DFT results

Calculations on monoclinic MnV<sub>2</sub>Se<sub>2</sub>S<sub>2</sub> [C2/m, No. 12] with DFT-r2SCAN yield an RMS atomic displacement (Mn, a axis, 298 K) of 0.104 Å, a r.m.s. amplitude of vibration of manganese parallel to the b axis at 298 K of 0.114 Å, a Mn c-axis RMS displacement at 298 K of 0.107 Å, an RMS atomic displacement (V, a axis, 298 K) of 0.080 Å, a r.m.s. amplitude of vibration of vanadium parallel to the b axis at 298 K of 0.076 Å and a V c-axis RMS displacement at 298 K of 0.076 Å. With DFT-r2SCAN, we obtain for orthorhombic Co<sub>2</sub>N [Pnnm, No. 58] an RMS atomic displacement (Co, a axis, 298 K) of 0.076 Å, a r.m.s. amplitude of vibration of cobalt parallel to the b axis at 298 K of 0.076 Å, a Co c-axis RMS displacement at 298 K of 0.072 Å, an RMS atomic displacement (N, a axis, 298 K) of 0.077 Å, a r.m.s. amplitude of vibration of nitrogen parallel to the b axis at 298 K of 0.073 Å and a N c-axis RMS displacement at 298 K of 0.067 Å. Calculations on orthorhombic ordered Rb<sub>0.5</sub>Li<sub>0.5</sub>Cl [Cmcm, No. 63] with r2SCAN+rVV10 yield an RMS atomic displacement (Rb, a axis, 298 K) of 0.137 Å, a r.m.s. amplitude of vibration of rubidium parallel to the b axis at 298 K of 0.146 Å, a Rb c-axis RMS displacement at 298 K of 0.189 Å, an RMS atomic displacement (Li, a axis, 298 K) of 0.158 Å, a r.m.s. amplitude of vibration of lithium parallel to the b axis at 298 K of 0.150 Å and a Li c-axis RMS displacement at 298 K of 0.157 Å. With r2SCAN+U, we obtain for monoclinic Sr<sub>2</sub>MnTaO<sub>6</sub> [P2<sub>1</sub>/c, No. 14] an RMS atomic displacement (Ta, a axis, 298 K) of 0.054 Å, a r.m.s. amplitude of vibration of tantalum parallel to the b axis at 298 K of 0.053 Å, a Ta c-axis RMS displacement at 298 K of 0.055 Å, an RMS atomic displacement (O, a axis, 298 K) of 0.087 Å, a r.m.s. amplitude of vibration of oxygen parallel to the b axis at 298 K of 0.090 Å and an O c-axis RMS displacement at 298 K of 0.093 Å. Calculations on triclinic Cs<sub>2</sub>Li<sub>2</sub>TiO<sub>4</sub> [P-1, No. 2] with DFT-r2SCAN yield an RMS atomic displacement (Ti, a axis, 298 K) of 0.085 Å, a r.m.s. amplitude of vibration of titanium parallel to the b axis at 298 K of 0.088 Å, a Ti c-axis RMS displacement at 298 K of 0.103 Å, an RMS atomic displacement (O, a axis, 298 K) of 0.114 Å, a r.m.s. amplitude of vibration of oxygen parallel to the b axis at 298 K of 0.122 Å and an O c-axis RMS displacement at 298 K of 0.129 Å. Calculations on monoclinic MnCr<sub>2</sub>Se<sub>4</sub> [C2/m, No. 12] with DFT-r2SCAN yield an RMS atomic displacement (Mn, a axis, 298 K) of 0.101 Å, a r.m.s. amplitude of vibration of manganese parallel to the b axis at 298 K of 0.109 Å, a Mn c-axis RMS displacement at 298 K of 0.112 Å, an RMS atomic displacement (Cr, a axis, 298 K) of 0.086 Å, a r.m.s. amplitude of vibration of chromium parallel to the b axis at 298 K of 0.078 Å and a Cr c-axis RMS displacement at 298 K of 0.077 Å. Calculations on BeS [P42/mnm] with DFT-r2SCAN yield a Be c-axis RMS displacement at 298 K of 0.083 Å, a u<sub>rms</sub>,⊥c(Be, 298 K) of 0.092 Å, a S c-axis RMS displacement at 298 K of 0.071 Å and a u<sub>rms</sub>,⊥c(S, 298 K) of 0.078 Å. Calculations on α-Ta<sub>5</sub>Si<sub>3</sub> [I4/mcm, No. 140] with DFT-r2SCAN yield a Ta c-axis RMS displacement at 298 K of 0.053 Å, a u<sub>rms</sub>,⊥c(Ta, 298 K) of 0.052 Å, a Si c-axis RMS displacement at 298 K of 0.061 Å and a u<sub>rms</sub>,⊥c(Si, 298 K) of 0.055 Å. Calculations on monoclinic SiP<sub>2</sub>O<sub>7</sub> [P2<sub>1</sub>/c, No. 14] with DFT-r2SCAN yield an RMS atomic displacement (O, a axis, 298 K) of 0.078 Å, a r.m.s. amplitude of vibration of oxygen parallel to the b axis at 298 K of 0.078 Å and an O c-axis RMS displacement at 298 K of 0.079 Å. With DFT-r2SCAN, we obtain for hexagonal Dy<sub>3</sub>NiAlS<sub>7</sub> [P6<sub>3</sub>, No. 173] a Dy c-axis RMS displacement at 298 K of 0.088 Å, a u<sub>rms</sub>,⊥c(Dy, 298 K) of 0.089 Å, a Ni c-axis RMS displacement at 298 K of 0.091 Å, a u<sub>rms</sub>,⊥c(Ni, 298 K) of 0.090 Å, an Al c-axis RMS displacement at 298 K of 0.076 Å and a u<sub>rms</sub>,⊥c(Al, 298 K) of 0.091 Å. With DFT-r2SCAN, we obtain for BeCN2 [I-4m2] a Be c-axis RMS displacement at 298 K of 0.077 Å, a u<sub>rms</sub>,⊥c(Be, 298 K) of 0.090 Å, a C c-axis RMS displacement at 298 K of 0.071 Å, a u<sub>rms</sub>,⊥c(C, 298 K) of 0.080 Å, a N c-axis RMS displacement at 298 K of 0.071 Å and a u<sub>rms</sub>,⊥c(N, 298 K) of 0.091 Å. With DFT-r2SCAN, we obtain for orthorhombic LaScS<sub>3</sub> [Pnma, No. 62] an RMS atomic displacement (S, a axis, 298 K) of 0.091 Å, a r.m.s. amplitude of vibration of sulfur parallel to the b axis at 298 K of 0.083 Å and a S c-axis RMS displacement at 298 K of 0.085 Å. With r2SCAN+U, we obtain for rhombohedral FeAlF<sub>6</sub> [R-3, No. 148] a Fe c-axis RMS displacement at 298 K of 0.066 Å, a u<sub>rms</sub>,⊥c(Fe, 298 K) of 0.069 Å, an Al c-axis RMS displacement at 298 K of 0.067 Å, a u<sub>rms</sub>,⊥c(Al, 298 K) of 0.070 Å, a F c-axis RMS displacement at 298 K of 0.098 Å and a u<sub>rms</sub>,⊥c(F, 298 K) of 0.096 Å. Calculations on nabimusaite (KCa<sub>12</sub>Si<sub>4</sub>O<sub>18</sub>(SO<sub>4</sub>)<sub>2</sub>F) with DFT-r2SCAN yield a S c-axis RMS displacement at 298 K of 0.067 Å, a u<sub>rms</sub>,⊥c(S, 298 K) of 0.086 Å, an O c-axis RMS displacement at 298 K of 0.099 Å, a u<sub>rms</sub>,⊥c(O, 298 K) of 0.097 Å, a F c-axis RMS displacement at 298 K of 0.077 Å and a u<sub>rms</sub>,⊥c(F, 298 K) of 0.076 Å. With r2SCAN+rVV10, we obtain for tetragonal ordered CaSe<sub>0.75</sub>S<sub>0.25</sub> [P4/mmm, No. 123] a Ca c-axis RMS displacement at 298 K of 0.093 Å, a u<sub>rms</sub>,⊥c(Ca, 298 K) of 0.094 Å, a Se c-axis RMS displacement at 298 K of 0.088 Å, a u<sub>rms</sub>,⊥c(Se, 298 K) of 0.087 Å, a S c-axis RMS displacement at 298 K of 0.088 Å and a u<sub>rms</sub>,⊥c(S, 298 K) of 0.094 Å. Calculations on monoclinic Sr<sub>2</sub>Ni<sub>2</sub>ZrS<sub>5</sub> [C2/m, No. 12] with DFT-r2SCAN yield an RMS atomic displacement (Sr, a axis, 298 K) of 0.101 Å, a r.m.s. amplitude of vibration of strontium parallel to the b axis at 298 K of 0.085 Å, a Sr c-axis RMS displacement at 298 K of 0.126 Å, an RMS atomic displacement (Ni, a axis, 298 K) of 0.100 Å, a r.m.s. amplitude of vibration of nickel parallel to the b axis at 298 K of 0.099 Å and a Ni c-axis RMS displacement at 298 K of 0.091 Å. Calculations on rhombohedral KNdTe<sub>2</sub> [R-3m, No. 166] with r2SCAN+rVV10 yield a K c-axis RMS displacement at 298 K of 0.131 Å, a u<sub>rms</sub>,⊥c(K, 298 K) of 0.146 Å, a Nd c-axis RMS displacement at 298 K of 0.120 Å, a u<sub>rms</sub>,⊥c(Nd, 298 K) of 0.102 Å, a Te c-axis RMS displacement at 298 K of 0.111 Å and a u<sub>rms</sub>,⊥c(Te, 298 K) of 0.109 Å. Calculations on orthorhombic Y2TiO5 [Pnma] with DFT-r2SCAN yield an RMS atomic displacement (O, a axis, 298 K) of 0.080 Å, a r.m.s. amplitude of vibration of oxygen parallel to the b axis at 298 K of 0.074 Å and an O c-axis RMS displacement at 298 K of 0.081 Å. With r2SCAN+rVV10, we obtain for monoclinic CsBeCl<sub>3</sub> [C2/m, No. 12] an RMS atomic displacement (Cl, a axis, 298 K) of 0.173 Å, a r.m.s. amplitude of vibration of chlorine parallel to the b axis at 298 K of 0.158 Å and a Cl c-axis RMS displacement at 298 K of 0.173 Å. Calculations on monoclinic CsUO<sub>3</sub>Cl [P2<sub>1</sub>/m, No. 11] with DFT-r2SCAN yield an RMS atomic displacement (O, a axis, 298 K) of 0.143 Å, a r.m.s. amplitude of vibration of oxygen parallel to the b axis at 298 K of 0.124 Å, an O c-axis RMS displacement at 298 K of 0.158 Å, an RMS atomic displacement (Cl, a axis, 298 K) of 0.172 Å, a r.m.s. amplitude of vibration of chlorine parallel to the b axis at 298 K of 0.136 Å and a Cl c-axis RMS displacement at 298 K of 0.135 Å. With DFT-r2SCAN, we obtain for orthorhombic Cu<sub>2</sub>NiSiS<sub>4</sub> [Fmm2, No. 42] an RMS atomic displacement (Si, a axis, 298 K) of 0.082 Å, a r.m.s. amplitude of vibration of silicon parallel to the b axis at 298 K of 0.081 Å, a Si c-axis RMS displacement at 298 K of 0.085 Å, an RMS atomic displacement (S, a axis, 298 K) of 0.089 Å, a r.m.s. amplitude of vibration of sulfur parallel to the b axis at 298 K of 0.086 Å and a S c-axis RMS displacement at 298 K of 0.090 Å. Calculations on trigonal SrBi<sub>2</sub>O<sub>6</sub> [P-31m, No. 162] with DFT-r2SCAN yield a Sr c-axis RMS displacement at 298 K of 0.083 Å, a u<sub>rms</sub>,⊥c(Sr, 298 K) of 0.100 Å, a Bi c-axis RMS displacement at 298 K of 0.093 Å, a u<sub>rms</sub>,⊥c(Bi, 298 K) of 0.070 Å, an O c-axis RMS displacement at 298 K of 0.106 Å and a u<sub>rms</sub>,⊥c(O, 298 K) of 0.100 Å. With DFT-r2SCAN, we obtain for monoclinic LiSr<sub>2</sub>Fe<sub>2</sub>N<sub>3</sub> [C2/c, No. 15] an RMS atomic displacement (Li, a axis, 298 K) of 0.116 Å, a r.m.s. amplitude of vibration of lithium parallel to the b axis at 298 K of 0.126 Å, a Li c-axis RMS displacement at 298 K of 0.107 Å, an RMS atomic displacement (Sr, a axis, 298 K) of 0.087 Å, a r.m.s. amplitude of vibration of strontium parallel to the b axis at 298 K of 0.080 Å and a Sr c-axis RMS displacement at 298 K of 0.086 Å. Calculations on AlCrS3 [Cmc21] with r2SCAN+rVV10 yield an RMS atomic displacement (S, a axis, 298 K) of 0.082 Å, a r.m.s. amplitude of vibration of sulfur parallel to the b axis at 298 K of 0.095 Å and a S c-axis RMS displacement at 298 K of 0.087 Å.